{"formula": "MoZnSr2O6", "sg": "I4/m", "case": "zinc-on-strontium antisite defect (ZnSr)", "xc": "r2SCAN with HSE06 band edges", "0–0 transition energy for electron capture starting from charge state +3 [eV]": 2.69, "dFC (electron capture, initial charge state +3) [eV]": 1.29, "mean phonon energy of the q → q − 1 electron-capture transition with q = +3 [meV]": 81, "Huang–Rhys factor S (lower bound, electron capture, q = +3)": 16.0, "classical barrier for electron capture by multiphonon emission at a center of charge +3 [eV]": 0.38, "luminescence band maximum for radiative capture of an electron by the defect with charge +3 [eV]": 1.40}
{"formula": "Ca3Ge4", "sg": "P6_3/m", "case": "substitutional gallium impurity at the germanium site (GaGe), site 6h at 0.37 0.06 0.25", "xc": "r2SCAN with HSE06 band edges", "0–0 transition energy for electron capture starting from charge state 0 [eV]": 0.37, "dFC (electron capture, initial charge state 0) [eV]": 0.08, "luminescence band maximum for radiative capture of an electron by the defect with charge 0 [eV]": 0.29, "300 K emission peak width (FWHM) for capture of a CBM electron by the 0 charge state [eV]": 0.15}
{"formula": "AlGaAg2Se4", "sg": "I-4", "case": "gallium-on-silver antisite defect (GaAg), site 2a at 0 0 0", "xc": "r2SCAN+rVV10 with HSE06 band edges", "remark": "further charges may be stable", "zero-phonon transition energy for hole capture by the q = +1 defect [eV]": 1.01, "E_rel (h⁺ capture at q = +1) [eV]": 0.49, "mean energy of the phonons coupled to hole capture by a centre of charge +1 [meV]": 20, "Huang–Rhys factor (lower bound) for hole capture in the +1 charge state": 24.4, "classical NMP hole-capture barrier (initial charge state +1) [eV]": 0.14, "luminescence band maximum for radiative capture of a hole by the defect with charge +1 [eV]": 0.52}
{"formula": "Zn2SnO4", "sg": "P4122", "case": "interstitial O", "xc": "r2SCAN with HSE06 band edges", "remark": "further charges may be stable", "0–0 transition energy for electron capture starting from charge state +1 [eV]": 2.17, "dFC (electron capture, initial charge state +1) [eV]": 0.64, "mean phonon energy of the q → q − 1 electron-capture transition with q = +1 [meV]": 76, "Huang–Rhys factor S (lower bound, electron capture, q = +1)": 8.4, "classical barrier for electron capture by multiphonon emission at a center of charge +1 [eV]": 0.92, "luminescence band maximum for radiative capture of an electron by the defect with charge +1 [eV]": 1.53}